{"compound": "NiPd3Si4", "space_group": "No. 11", "system": "(0 1 2) slab", "method": "the study of adsorption in HSE06+D4 (starting from r²SCAN's structures)", "ΔE_H* (HSE06+D4) [eV]": -0.75, "HSE06-D4 adsorption energy of CO [eV]": -0.93, "HSE06-D4 adsorption energy of H relative to that of CO [eV]": 0.18}
{"compound": "L21 LuCu2In", "method": "DFT (PBEsol)", "heat of formation [eV per atom]": -0.3}
{"compound": "BaRuGa3", "space_group": "No. 221", "system": "(1 0 0) slab", "method": "r2SCAN meta-GGA", "WF [eV]": 2.7}
{"compound": "beryllium aluminate", "space_group": "No. 62", "method": "HSE06 hybrid DFT", "heat of formation [eV per atom]": -3.1, "lab value": "formation enthalpy = -2298.5 kJ/mol (chrysoberyl, 298 K)"}
{"compound": "CrZn15Ge16P32", "space_group": "I-4", "method": "HSE06 hybrid DFT", "remark": "the magnetic order is undecided", "highest magnetic moment on any atom [μ_B]": 3.29, "magnetization [T]": 0.04}
{"compound": "MgHg4Te5", "space_group": "P3m1", "method": "r²SCAN+rVV10", "atomic volume [A^3/atom]": 35}
{"compound": "CdI2-type zirconium diselenide", "method": "DD-RSH-CAM with spin-orbit coupling", "calculated bandgap energy [eV]": 0.8, "lab value": "band gap = 1.1 eV (1T)"}
{"compound": "CoNiSi4", "space_group": "P4/mmm", "system": "(201) surface, no spin", "method": "DFT-LDA", "surface formation energy [J m-2]": 1.8}
{"compound": "Pb4Hf3TiO12", "space_group": "No. 6", "method": "r2SCAN meta-GGA", "EST(h⁺) [eV]": 0.11, "depth of the in-gap state of the self-trapped hole [eV]": 1.10}
{"compound": "Th3AsN3", "space_group": "No. 148", "method": "HSE06 hybrid DFT", "calculated direct band gap [eV]": 1.07}
{"compound": "LiHoS2", "space_group": "No. 166", "method": "HSE06 hybrid DFT", "remark": "4f levels left out", "calculated bandgap energy [eV]": 2.8}
{"compound": "BiSiTe3", "space_group": "No. 148", "method": "r²SCAN+rVV10", "magnetic moment per atom [μB per atom]": 0.0}